Q: What does CCSD(T)//ωB97X-D3(BJ) give for the dissociation of an isolated CFCl₂I molecule into CCl₂I and F⁻ upon capture of a free electron (remark: not checked against measurements)?
A: The thermochemical threshold energy at 0 K is 1.05 eV.

Task: estimate the a mean-field microkinetic model on rev-vdW-DF2 (worse than guessing on published processes) result for thermal ALD of Al3Ti on Al-terminated Al3Ti(110) from Ti(N(CH3)2)3Cp, then Al(CH3)3 (doses: 10 Pa for 2 s then 100 Pa for 10 s, with 5 s purges) (remark: this model missed its lab check; the model has no sink for the precursor's carbon, so any that stays limits growth; saturation is unsure, as dense layers rebuild the surface; the cycles deposit an excess of the co-reactant's metal, with solid C favoured; the co-reactant alone keeps depositing its own metal).
Answer: net Al growth per cycle (400 °C) 1.7 atoms/nm² and net Ti growth per cycle (400 °C) 0.00 atoms/nm²

Task: estimate the LDA result for perovskite BaTiO3 with 5 Zr for Ti in 8 formula units (one quasi-random cell, stress-free) (remark: not checked against measurements).
Answer: energy relative to 0.375 perovskite BaTiO3 + 0.625 perovskite BaZrO3 45.8 meV per formula unit

Task: estimate the ωB97M-V//ωB97X-D3(BJ) result for gaseous WHCl3 (name: trichlorohydridotungsten).
Answer: W 5d share of the orbital emptied by vertical ionization 73 %, Cl 3p share of the orbital emptied by vertical ionization 24 % and root-mean-square radius of the orbital emptied by vertical ionization 1.6 Å